## Rh4TiHf5 in P4/mmm, no. 123
PBEsol results
density of electronic states g(E) within roughly 0.2 eV on either side of the Fermi level: 0.813 states/eV per atom
Hill shear modulus: 53.63 GPa
Hill Young's modulus EH: 145.8 GPa
elastic constant C11: 228.1 GPa
elastic constant C12: 171.7 GPa
elastic constant C13: 128.3 GPa

## Zn2Zr3La2(11-20) slab in R3m, no. 160, 10.2 Å thick
HSE06 results
density of electronic states g(E) within roughly 0.2 eV on either side of the Fermi level: 0.842 states/eV per atom

## YNi2CuGa4 in R-3m, (11-20) surface, 8.1 Å film
r²SCAN+rVV10 results
remark: doubtful
density of electronic states g(E) within roughly 0.2 eV on either side of the Fermi level: 0.422 states/eV per atom

## InAu6Sc2 in C2/m, no. 12
r2SCAN results
density of electronic states g(E) within roughly 0.2 eV on either side of the Fermi level: 0.363 states/eV per atom